First-principles data

formula & system & method & remark & result \\
\hline
Si$_{3}$N$_{4}$/Al$_{0.25}$Ga$_{0.75}$N stack with interfaces on the polar Al$_{0.25}$Ga$_{0.75}$N faces & N atom (bonded to 1 H at 1.01 Å and 3 Ga at 1.95 to 1.96 Å; bonded to the added H; 4.0 Å into the Al0.25Ga0.75N from the interface at the metal face (0001) of Al0.25Ga0.75N) at interstitial H (charge +1; 3.9 Å into the Al0.25Ga0.75N from the interface at the metal face (0001) of Al0.25Ga0.75N) in a stack & PBEsol ΔSCF on HSE06 geometries & atoms' shifts narrowly missed their lab check; one small model of the interface & core-level N 1s binding-energy shift (relative to the same atom without the defect) 1.13 eV; initial-state part of the N 1s shift (relative to the same atom without the defect) 0.75 eV; final-state (screening) part of the N 1s shift (relative to the same atom without the defect) 0.38 eV \\
β-Si$_{3}$N$_{4}$ (0001) with surface densities of 6.0 nm⁻² for NH$_{2}$ and 6.0 nm⁻² for NH & N atom (in Cl3H3N2W; bonded to H, N and W) of the adsorbed product of the step N-WCl4* + N2H4 → N-WCl3(NHNH2)* + HCl (earlier: WCl5 binds at N-H and loses Cl as HCl), surface concentration Γ = 0.67 nm⁻² & r2SCAN ΔSCF on r2SCAN+rVV10 geometries & not checked against measurements; the product may have lower forms & core-level N 1s binding-energy shift (relative to N bonded to 2 H and N in gaseous N2H4) -3.63 eV; initial-state part of the N 1s shift (relative to N bonded to 2 H and N in gaseous N2H4) -0.82 eV; final-state (screening) part of the N 1s shift (relative to N bonded to 2 H and N in gaseous N2H4) -2.81 eV \\
clean Si(100)-p(2×2) with buckled dimers & N atom (in C9H17HfN2; bonded to 2 C and Hf) of the adsorbed product of the step HfCp(NMe2)3 → Hf(C5H5)(NMe2)2* + NMe2*, surface concentration Γ = 0.85 nm⁻² & HSE06 ΔSCF on r2SCAN+rVV10 geometries & not checked against measurements; the product may have lower forms & core-level N 1s binding-energy shift (relative to N bonded to 2 C and Hf in gaseous HfCp(NMe2)3, a mean over 3 such atoms) 0.64 eV \\
Si$_{3}$N$_{4}$/Si(001) & N atom (bonded to 2 Si at 1.62 to 1.68 Å with an angle of 132°; 4.0 Å from the defect's centre; 0.4 Å into the amorphous Si3N4 from the interface) at a Si vacancy (charge 0; 2.5 Å into the Si from the interface) in a stack & r2SCAN ΔSCF on HSE06 geometries & atoms' shifts narrowly missed their lab check; one small model of the interface; atoms move off their sites & core-level N 1s binding-energy shift (relative to the mean line inside the amorphous Si3N4 without the defect) -1.61 eV \\